First-principles data

Au3Ba8 (No. 148) was studied in r²SCAN, where its Bader volume averaged over Ba sites equals 46.2 Å3 and its Bader volume averaged over Au sites equals 56.6 Å3.
CsLiWO4 (Cc) was studied in r²SCAN, where its Bader volume averaged over Cs sites equals 37.0 Å3, its Bader volume averaged over Li sites equals 3.0 Å3, its Bader volume averaged over W sites equals 12.2 Å3 and its Bader volume averaged over O sites equals 19.8 Å3.
Ba2Ga2Ge2P (C2/m) was studied in r²SCAN, where its Bader volume averaged over Ba sites equals 27.5 Å3, its Bader volume averaged over Ga sites equals 19.0 Å3, its Bader volume averaged over Ge sites equals 27.4 Å3 and its Bader volume averaged over P sites equals 31.2 Å3.
Ag2CuGaZn (No. 44) was studied in r²SCAN, where its Bader volume averaged over Cu sites equals 13.7 Å3, its Bader volume averaged over Ag sites equals 17.4 Å3, its Bader volume averaged over Zn sites equals 13.8 Å3 and its Bader volume averaged over Ga sites equals 15.3 Å3.
Within r²SCAN, CaIn15Sn4 (P4/mmm) is found to have a Bader volume averaged over Ca sites of 15.0 Å3, a Bader volume averaged over In sites of 26.8 Å3 and a Bader volume averaged over Sn sites of 28.9 Å3.
Within r²SCAN+rVV10, hexagonal Bi2Ge2Te5 is found to have a Bader volume averaged over Bi sites of 27.0 Å3, a Bader volume averaged over Ge sites of 20.3 Å3 and a Bader volume averaged over Te sites of 36.9 Å3.
α-NaO3V was studied in r²SCAN, where its Bader volume averaged over Na sites equals 8.5 Å3, its Bader volume averaged over V sites equals 7.6 Å3 and its Bader volume averaged over O sites equals 17.7 Å3.
Within r²SCAN, Ti3PdPt2ZnIn2 (Amm2) is found to have a Bader volume averaged over Ti sites of 11.0 Å3, a Bader volume averaged over Pd sites of 19.1 Å3, a Bader volume averaged over Pt sites of 23.2 Å3, a Bader volume averaged over Zn sites of 13.9 Å3 and a Bader volume averaged over In sites of 18.5 Å3.
Within r²SCAN, HO5PrS (No. 14) is found to have a Bader volume averaged over Pr sites of 16.6 Å3, a Bader volume averaged over H sites of 2.4 Å3, a Bader volume averaged over S sites of 3.4 Å3 and a Bader volume averaged over O sites of 14.3 Å3.
CaBiCr2O8 (F222) was studied in r²SCAN+U, where its Bader volume averaged over Ca sites equals 11.5 Å3, its Bader volume averaged over Bi sites equals 16.1 Å3, its Bader volume averaged over Cr sites equals 7.3 Å3 and its Bader volume averaged over O sites equals 15.5 Å3.
Within r²SCAN+rVV10, SnSbSe3 (P21/m) is found to have a Bader volume averaged over Sn sites of 20.2 Å3, a Bader volume averaged over Sb sites of 22.1 Å3 and a Bader volume averaged over Se sites of 30.4 Å3.
CuMn3S8Sn2 (No. 160) was studied in r²SCAN, where its Bader volume averaged over Cu sites equals 14.3 Å3, its Bader volume averaged over Mn sites equals 10.8 Å3, its Bader volume averaged over Sn sites equals 17.2 Å3 and its Bader volume averaged over S sites equals 25.1 Å3.
Within r²SCAN, Tb5NiPb3 (P63/mcm) is found to have a Bader volume averaged over Tb sites of 20.0 Å3, a Bader volume averaged over Ni sites of 23.2 Å3 and a Bader volume averaged over Pb sites of 40.3 Å3.
Ga21Ni10Tb4 (No. 12) was studied in r²SCAN, where its Bader volume averaged over Tb sites equals 16.0 Å3, its Bader volume averaged over Ni sites equals 14.2 Å3 and its Bader volume averaged over Ga sites equals 15.4 Å3.
TiRhAl (P-62m) was studied in r²SCAN, where its Bader volume averaged over Ti sites equals 10.3 Å3, its Bader volume averaged over Rh sites equals 26.1 Å3 and its Bader volume averaged over Al sites equals 8.5 Å3.
Within r²SCAN, AgIrLa2Mg4 (No. 38) is found to have a Bader volume averaged over La sites of 26.8 Å3, a Bader volume averaged over Mg sites of 12.9 Å3, a Bader volume averaged over Ir sites of 46.3 Å3 and a Bader volume averaged over Ag sites of 40.8 Å3.
Rb2Te3Zr (No. 15) was studied in r²SCAN+rVV10, where its Bader volume averaged over Rb sites equals 31.4 Å3, its Bader volume averaged over Zr sites equals 16.7 Å3 and its Bader volume averaged over Te sites equals 55.4 Å3.
Ag2Ga6Sr (No. 71) was studied in r²SCAN, where its Bader volume averaged over Sr sites equals 20.1 Å3, its Bader volume averaged over Ag sites equals 20.0 Å3 and its Bader volume averaged over Ga sites equals 21.0 Å3.
K(HF)(H2PO4) (P21/c) was studied in r²SCAN, where its Bader volume averaged over K sites equals 19.9 Å3, its Bader volume averaged over H sites equals 1.2 Å3, its Bader volume averaged over P sites equals 2.8 Å3, its Bader volume averaged over O sites equals 17.0 Å3 and its Bader volume averaged over F sites equals 18.1 Å3.
P6Ra3Si4 (No. 11) was studied in r²SCAN+rVV10, where its Bader volume averaged over Ra sites equals 29.9 Å3, its Bader volume averaged over Si sites equals 12.4 Å3 and its Bader volume averaged over P sites equals 31.3 Å3.
YAuZn4 (P-6m2) was studied in r²SCAN, where its Bader volume averaged over Y sites equals 16.5 Å3, its Bader volume averaged over Au sites equals 23.0 Å3 and its Bader volume averaged over Zn sites equals 16.0 Å3.
CsRbPb2F6 (Amm2) was studied in r²SCAN, where its Bader volume averaged over Cs sites equals 36.1 Å3, its Bader volume averaged over Rb sites equals 28.1 Å3, its Bader volume averaged over Pb sites equals 23.4 Å3 and its Bader volume averaged over F sites equals 17.4 Å3.
Within r²SCAN, Pd2Rb2S4U (No. 12) is found to have a Bader volume averaged over Rb sites of 27.1 Å3, a Bader volume averaged over Pd sites of 18.5 Å3, a Bader volume averaged over U sites of 18.6 Å3 and a Bader volume averaged over S sites of 26.9 Å3.
CrCuHfS4 (No. 3) was studied in r²SCAN, where its Bader volume averaged over Cu sites equals 12.4 Å3, its Bader volume averaged over Cr sites equals 9.7 Å3, its Bader volume averaged over Hf sites equals 12.0 Å3 and its Bader volume averaged over S sites equals 23.9 Å3.
F6SrV (No. 2) was studied in r²SCAN+U, where its Bader volume averaged over Sr sites equals 16.5 Å3, its Bader volume averaged over V sites equals 6.4 Å3 and its Bader volume averaged over F sites equals 12.9 Å3.
Within r²SCAN+rVV10, CrGeTe3Tl (No. 11) is found to have a Bader volume averaged over Tl sites of 31.3 Å3, a Bader volume averaged over Cr sites of 12.4 Å3, a Bader volume averaged over Ge sites of 19.9 Å3 and a Bader volume averaged over Te sites of 37.2 Å3.
InMg3Pt2 (No. 65) was studied in r²SCAN, where its Bader volume averaged over Mg sites equals 5.9 Å3, its Bader volume averaged over Pt sites equals 30.5 Å3 and its Bader volume averaged over In sites equals 25.4 Å3.
Co2CrZn (No. 123) was studied in r²SCAN, where its Bader volume averaged over Cr sites equals 10.2 Å3, its Bader volume averaged over Co sites equals 12.5 Å3 and its Bader volume averaged over Zn sites equals 11.8 Å3.
Ca3Pd4In7 (C2/m) was studied in r²SCAN, where its Bader volume averaged over Ca sites equals 14.7 Å3, its Bader volume averaged over Pd sites equals 25.6 Å3 and its Bader volume averaged over In sites equals 24.0 Å3.
Within r²SCAN, Y3Co2Ga3 (Cmcm) is found to have a Bader volume averaged over Y sites of 16.8 Å3, a Bader volume averaged over Co sites of 18.8 Å3 and a Bader volume averaged over Ga sites of 23.1 Å3.
Within r²SCAN+rVV10, As2CaSn2Sr (No. 99) is found to have a Bader volume averaged over Sr sites of 19.1 Å3, a Bader volume averaged over Ca sites of 15.1 Å3, a Bader volume averaged over Sn sites of 30.3 Å3 and a Bader volume averaged over As sites of 37.4 Å3.
Br2ClTi (No. 38) was studied in r²SCAN+U+rVV10, where its Bader volume averaged over Ti sites equals 9.7 Å3, its Bader volume averaged over Br sites equals 35.0 Å3 and its Bader volume averaged over Cl sites equals 30.7 Å3.